Computed values

orthorhombic magnesium hydride (space group Imma), started as C2/m by WC (remark: doubtful: it includes the strain energy of another functional's geometry) -> ΔE relative to the rutile structure 129.6 meV/atom
RuO2 (space group Pa-3) by DFT-PBE (remark: doubtful: it includes the strain energy of another functional's geometry) -> ΔE relative to the rutile structure 74.86 meV/atom
anatase titanium dioxide by MACE-MPA-0 (machine-learned potential) -> ΔE relative to the rutile structure -29.34 meV/atom